- gas-phase reaction MnCl(CO)5 → MnCl(CO)4 + CO: a collision-limit estimate on PBE0-D3(BJ) (remark: not checked against measurements) upper limit of log10 k∞ (k∞ in s⁻¹) at 200 °C 5.5, upper limit of log10 k∞ (k∞ in s⁻¹) at 300 °C 7.7, upper limit of log10 k∞ (k∞ in s⁻¹) at 400 °C 9.3
- gas-phase reaction Cd(OiPr)2 → Cd(OiPr) + OiPr: a collision-limit estimate on ωB97M-V//PBE0-D3(BJ) (remark: not checked against measurements) upper limit of log10 k∞ (k∞ in s⁻¹) at 200 °C -12.6, upper limit of log10 k∞ (k∞ in s⁻¹) at 300 °C -6.9, upper limit of log10 k∞ (k∞ in s⁻¹) at 400 °C -2.9
- the gas-phase reaction Al(nacnac)3 → Al(nacnac)2 + nacnac, nacnac: N,N'-dimethyl-2,4-pentanediiminato: a collision-limit estimate on r²SCAN-D4//PBE0-D3(BJ) (remark: not checked against measurements; the program warned about an electronic state) upper limit of log10 k∞ (k∞ in s⁻¹) at 200 °C -7.3, upper limit of log10 k∞ (k∞ in s⁻¹) at 300 °C -2.0, upper limit of log10 k∞ (k∞ in s⁻¹) at 400 °C 1.8
- the gas-phase reaction GaH2(NiPr2) → GaH2 + NiPr2: a collision-limit estimate on PBE0-D3(BJ) (remark: not checked against measurements) upper limit of log10 k∞ (k∞ in s⁻¹) at 200 °C -15.7, upper limit of log10 k∞ (k∞ in s⁻¹) at 300 °C -9.6, upper limit of log10 k∞ (k∞ in s⁻¹) at 400 °C -5.4